First-principles data

We ran Miller's rule for second-harmonic generation (r2SCAN's χ⁽²⁾, scaled to HSE06's gap) on Hf3GeO8 (space group I-42m) and found that its effective nonlinear optical coefficient at 1064 nm maximized over phase-matching directions is 1.45 pm/V.